First-principles data

Task: estimate the r2SCAN result for the (100) surface of Sn2HgS3 (I4/mmm) (8.1 Å film).
Answer: mean nearest-neighbour distance 2.586 angstrom, slab thickness between the outermost nuclei 7.378 angstrom and shortest nearest-neighbor distance 2.402 angstrom

Q: What does r2SCAN give for the orthorhombic Ga1 Ni1 V4 (100) surface (Cmmm) (5.9 Å thick)?
A: The mean nearest-neighbour distance is 2.465 angstrom, the slab thickness between the outermost nuclei is 3.887 angstrom and the shortest nearest-neighbor distance is 2.386 angstrom.

Task: estimate the PBEsol result for the monoclinic Co1 Fe2 Se4 (010) surface (C2/m) (3.5 Å thick) (remark: doubtful).
Answer: mean nearest-neighbour distance 2.271 angstrom, slab thickness between the outermost nuclei 2.448 angstrom and shortest nearest-neighbor distance 2.268 angstrom

Task: estimate the HSE06 result for the orthorhombic Ge1 O4 Si1 (010) surface (Cmmm) (12.3 Å thick).
Answer: mean nearest-neighbour distance 1.785 angstrom, slab thickness between the outermost nuclei 11.57 angstrom and shortest nearest-neighbor distance 1.685 angstrom

Q: What does PBEsol give for the monoclinic Br2 Cl1 Rb1 (010) surface (Cm) (10.2 Å thick) (remark: doubtful)?
A: The mean nearest-neighbour distance is 2.666 angstrom, the slab thickness between the outermost nuclei is 8.130 angstrom and the shortest nearest-neighbor distance is 2.467 angstrom.

Q: What does r2SCAN give for the cubic Rh1 Ru1 Sn1 Y1 (110) surface (F-43m) (6.9 Å thick)?
A: The mean nearest-neighbour distance is 2.748 angstrom, the slab thickness between the outermost nuclei is 5.028 angstrom and the shortest nearest-neighbor distance is 2.642 angstrom.

Q: What does PBEsol give for the (001) surface of CrP4 (C2/c) (10.6 Å film)?
A: The mean nearest-neighbour distance is 2.209 angstrom, the slab thickness between the outermost nuclei is 8.983 angstrom and the shortest nearest-neighbor distance is 2.193 angstrom.

Task: estimate the r2SCAN result for the orthorhombic Mg1 Pb4 S4 Se1 (100) surface (Imm2) (8.1 Å thick).
Answer: mean nearest-neighbour distance 2.635 angstrom, slab thickness between the outermost nuclei 7.374 angstrom and shortest nearest-neighbor distance 2.389 angstrom

Task: estimate the r2SCAN result for triclinic Br3 Cl3 Hg1 In1 Tl1 (P1) (remark: doubtful: two programs disagree under PBEsol).
Answer: mean nearest-neighbour distance 2.607 angstrom, a-axis length 6.711 angstrom, c-axis lattice parameter 7.252 angstrom and mean bond length at the Cl site for 2-fold coordination 2.715 angstrom

Task: estimate the r2SCAN result for the tetragonal Hf1 In1 Sc2 (110) surface (P4/mmm) (9.2 Å thick).
Answer: mean nearest-neighbour distance 3.015 angstrom, slab thickness between the outermost nuclei 7.173 angstrom and shortest nearest-neighbor distance 2.938 angstrom

Q: What does r2SCAN give for the tetragonal Co1 Ge2 Ti1 (100) surface (P4/nmm) (3.7 Å thick)?
A: The mean nearest-neighbour distance is 2.402 angstrom, the slab thickness between the outermost nuclei is 3.437 angstrom and the shortest nearest-neighbor distance is 2.349 angstrom.

Q: What does PBEsol give for the monoclinic Fe3 Pd1 Pt2 (001) surface (P2/m) (6.5 Å thick)?
A: The mean nearest-neighbour distance is 2.600 angstrom, the slab thickness between the outermost nuclei is 4.285 angstrom and the shortest nearest-neighbor distance is 2.592 angstrom.

Q: What does r2SCAN give for the orthorhombic Bi1 La1 Te1 (100) surface (Pnma) (12.0 Å thick)?
A: The mean nearest-neighbour distance is 3.278 angstrom, the slab thickness between the outermost nuclei is 10.61 angstrom and the shortest nearest-neighbor distance is 3.099 angstrom.

Q: What does r²SCAN+D3(BJ) give for a sheet of Mo5S7SeTe2 (Cm) (1 layer)?
A: The mean nearest-neighbour distance is 2.446 angstrom, the distance between the outermost atomic planes is 4.014 angstrom, the a-axis length is 3.256 angstrom and the cell length b is 28.00 angstrom.

Task: estimate the HSE06 result for the tetragonal Ga2 Se1 Si1 (110) surface (I-42d) (10.0 Å thick).
Answer: mean nearest-neighbour distance 2.422 angstrom, slab thickness between the outermost nuclei 8.892 angstrom and shortest nearest-neighbor distance 2.377 angstrom

Q: What does r2SCAN give for the triclinic Cs2 Ge2 Hg3 S8 (001) surface (P-1) (8.5 Å thick)?
A: The mean nearest-neighbour distance is 2.409 angstrom, the slab thickness between the outermost nuclei is 7.940 angstrom and the shortest nearest-neighbor distance is 2.107 angstrom.

Q: What does r2SCAN give for the hexagonal Hg3 Y1 (10-10) surface (P63/mmc) (11.3 Å thick)?
A: The mean nearest-neighbour distance is 3.032 angstrom, the slab thickness between the outermost nuclei is 9.521 angstrom and the shortest nearest-neighbor distance is 3.014 angstrom.

Q: What does r2SCAN give for the monoclinic Ag1 O2 Sr1 (110) surface (C2/m) (14.3 Å thick)?
A: The mean nearest-neighbour distance is 2.142 angstrom, the slab thickness between the outermost nuclei is 13.43 angstrom and the shortest nearest-neighbor distance is 1.957 angstrom.

Task: estimate the r2SCAN result for the monoclinic Nb1 P2 (110) surface (C2/m) (6.0 Å thick).
Answer: mean nearest-neighbour distance 2.397 angstrom, slab thickness between the outermost nuclei 5.185 angstrom and shortest nearest-neighbor distance 2.199 angstrom

Q: What does r2SCAN give for the orthorhombic Fe1 Zr3 (100) surface (Cmcm) (6.5 Å thick)?
A: The mean nearest-neighbour distance is 2.466 angstrom, the slab thickness between the outermost nuclei is 4.883 angstrom and the shortest nearest-neighbor distance is 2.431 angstrom.

Q: What does r2SCAN give for the orthorhombic Au1 Ba1 Ge2 (001) surface (Cmcm) (4.5 Å thick)?
A: The mean nearest-neighbour distance is 2.711 angstrom, the slab thickness between the outermost nuclei is 2.742 angstrom and the shortest nearest-neighbor distance is 2.349 angstrom.

Task: estimate the PBEsol result for the monoclinic C1 Ge4 (110) surface (C2/m) (7.2 Å thick).
Answer: mean nearest-neighbour distance 2.074 angstrom, slab thickness between the outermost nuclei 7.249 angstrom and shortest nearest-neighbor distance 1.981 angstrom

Task: estimate the HSE06 result for the (010) surface of AgCoF4 (Cmmm) (7.2 Å film) (remark: not the ground state).
Answer: mean nearest-neighbour distance 1.988 angstrom, slab thickness between the outermost nuclei 6.475 angstrom and shortest nearest-neighbor distance 1.841 angstrom

Q: What does PBEsol give for the triclinic Cu1 Gd3 O6 (110) surface (P-1) (11.8 Å thick) (remark: doubtful: the cells may differ in a second way, such as a distortion that only some of them made, so their differences needn't come from the stated change)?
A: The mean nearest-neighbour distance is 2.030 angstrom, the slab thickness between the outermost nuclei is 10.64 angstrom and the shortest nearest-neighbor distance is 1.832 angstrom.